{"formula": "RhSi", "sg": "Pnma", "case": "interstitial Ar, another low site, Ar takes a site of Si and pushes that atom out, Ar next to 6 Rh and 1 Si, host Si displaced off the lattice sites, 0.51 Å from the nearest ideal Si site", "xc": "PBEsol on rescaled r2SCAN geometries", "remark": "not checked against measurements; the small cell strains the interstitial, raising its energy", "E − E_ref (no ZPE, ref. = most stable site in r2SCAN, with Ar adjacent to 4 Rh + 3 Si and host Si moved off-lattice) [eV]": 0.44}